1. low-k organosilicate glass (SiCOH) with a 1:1 CH3:Si ratio (Si22C22O33H66 supercell), one He atom, diffusion bottleneck in a single cell, its center 1.33 Å from the closest atom of the guest-free glass, closest contact d(He–H) = 2.20 Å: r2SCAN+rVV10 (remark: not checked against measurements; the glass is a bond-switching model) bottleneck energy of the easiest permeation path through the glass, relative to the permeant in vacuum 0.19 eV, diffusion activation energy ED (maximum along the most favourable pathway through the glass, measured from the most stable site) 0.21 eV, zero-point vibrational energy correction to the permeation barrier height 0.03 eV
2. gaseous SiHMe2⁺, singlet, cation of: hydridodimethylsilicon: ωB97X-D3(BJ) centre-to-ligand Si–H distance 1.472 Å, centre-to-ligand Si–C distance 1.816 Å, C–Si–C angle 125 deg, θ(C–Si–H) 117 deg
3. Lu,Ta-codoped polar orthorhombic Hf0.5Zr0.5O2 (Pca2₁) with 3.12% Lu and 3.12% Ta on the cation sites, 0 GPa, Hf15Zr15LuTaO64 quasirandom supercell, single configuration, single domain, 1-axis on the long axis, 3-axis on the polarization vector as defined from cubic fluorite: LDA (remark: not checked against measurements) elastic constant C44 91 GPa, elastic constant C55 97 GPa, elastic constant C66 137 GPa
4. clean a-InGaZnO4 slab, Ga atom (bonded to 3 C, and to O of the surface) of intact adsorbed GaMe3, surface concentration Γ = 0.86 nm⁻²: r2SCAN on r2SCAN+rVV10 geometries (remark: one small patch, and a learned potential made the glass; at best metastable, as a reacted form is lower) Bader atomic charge q(Ga) in the electronic ground state 1.39 e, atoms-in-molecules (AIM) charge on Ga with the core vacancy present and its charge counted 1.67 e, screening electrons gained by the adsorbate with the core hole (Bader count, which overstates charge transfer) 0.24
5. amorphous Al2O3 with one added Sb atom, averaged over cells with only the lowest-energy site of each counted: DD-PBE0 on r2SCAN geometries (remark: not checked against measurements; a learned potential made the glass; charge or spin leaves the guest in some cells; an electronic state is unsure) charge-state transition level (+4/+3) referenced to the VBM 1.42 eV
6. W dopant on the Hf site at the 180° (100) domain wall in orthorhombic Pca2_1 Hf0.5Zr0.5O2, with the tetragonal pattern reversed and the polar layers in register, cations ordered in planes that alternate along c, charge +2, defect at (0, 0, 0) of the non-polar parent's cell, one defect per 51 Å² of wall, wall moving with oxygen crossing the cation plane: r2SCAN+rVV10 (remark: not checked against measurements) ΔE‡ for motion of the undefected domain wall, same area of wall 0.112 eV
7. isolated Ru adatom on Cu(110) under 1.5% biaxial tensile strain: transition-state theory on r2SCAN+rVV10 (remark: not checked against measurements; the adatom is metastable, as it's lower once it enters or rearranges the surface) per-path rate constant for hopping in the lowest-barrier direction at 25 °C 25000 s⁻¹, per-path rate constant for hopping in the lowest-barrier direction at 100 °C 1e+06 s⁻¹, per-path rate constant for hopping in the lowest-barrier direction at 250 °C 6.9e+07 s⁻¹, per-path rate constant for hopping in the lowest-barrier direction at 400 °C 7.2e+08 s⁻¹
8. elementary step AlCl3I* → AlCl3* + I* on the Al-terminated (110) surface of γ-TiAl: harmonic transition-state theory on optB88-vdW//rev-vdW-DF2 (remark: the same calculation in rev-vdW-DF2 missed its lab check on barriers) log10(kf/s⁻¹) at 200 °C 4.1, log10(kf/s⁻¹) at 300 °C 5.6, log10(kf/s⁻¹) at 400 °C 6.5, log10(k_rev/s⁻¹) at 300 °C, per site at unit coverages 0.8
9. OH-terminated a-MoO3 (4.1 OH/nm²) as a model for molybdenum native oxide, reaction O-H* + Hf(NO3)4 → O-Hf(NO3)3* + HNO3, in-plane cell area 1.46 nm²: r2SCAN+rVV10 (remark: not checked against measurements; one patch of a glass that a learned potential made) reaction energy from the separated reactants to the adsorbed products -0.70 eV
10. reaction WSF4(g) + e⁻ → WSF3⁺(g) + F⁻(g) + e⁻: r2SCAN-D4//ωB97X-D3(BJ) (remark: not checked against measurements) thermodynamic energy threshold E_thr at 0 K 10.23 eV
11. adsorbed BO on Si-terminated C54-TiSi2(111): RPBE//rev-vdW-DF2 (remark: the same calculation in rev-vdW-DF2 missed its lab check) formation energy taking BH3(g), H2O(g) and H2(g) as reference states -1.12 eV
12. monoclinic HfO2 (P21/c), S on O's site, on the O site with 3 Hf neighbours at a mean 2.08 Å, net spin 0 μB at charge 0 and 1 μB at charge -1: HSE06 generalized coordinate change ΔQ, charge states 0/-1 2.21 amu^½ Å, largest shift in atomic position between the relaxed 0 and -1 charge states 0.17 Å
13. Nb(CH3O)4(ads) on NbSi2(10-12) with Si termination: optB88-vdW//rev-vdW-DF2 (remark: the same calculation in rev-vdW-DF2 missed its lab check; some starts fell apart, so it may be short-lived) formation energy relative to Nb(s), CH4(g), H2O(g) and H2(g) -0.59 eV
14. adsorbate-free β-Si3N4(0001), Cl atom (in BCl2; bonded to B, and to Si of the surface) of reacted BCl3 (split into BCl2 (on N and Si) and Cl (on Si)), surface concentration Γ = 0.67 nm⁻²: r2SCAN on r2SCAN+rVV10 geometries (remark: the surface is metastable, as it has a lower form; other products may be lower) Bader atomic charge q(Cl) in the electronic ground state -0.71 e, atoms-in-molecules (AIM) charge on Cl with the core vacancy present and its charge counted -0.03 e, screening electrons gained by the adsorbate with the core hole (Bader count, which overstates charge transfer) 0.26
15. O interstitial in an amorphous In-Zn mixed oxide (In:Zn = 1:5 by moles of metal), at a site where it rests at charge 0 as a peroxide ion, with O bonded to In at 2.19 Å, Zn at 2.32 Å, and O bonded to Zn at 1.99 Å, Zn at 2.02 Å, In at 2.34 Å, Fermi level at the conduction band minimum, against ½O2: HSE06 (remark: a learned potential made the glass; not checked against measurements, and a related check on crystals missed; one site in one model) defect formation energy, q = -2 -1.27 eV
16. SiO2 on Si(001), Si dangling bond (backed by three Si, a model of the Pb1 centre) with added S near the interface, 0.7 Å into the Si from interface 2: HSE06 (remark: one site in one model; the passivant also bonds to other atoms) net spin moment, q = 0 1 μB, nearest-neighbor distance of the S atom, to Si, charge state 0 2.08 Å, Q(S) from IAO analysis, charge state 0 -0.36 e, peak single-atom spin from Hirshfeld population analysis, on S, in the 0 charge state 0.31 μB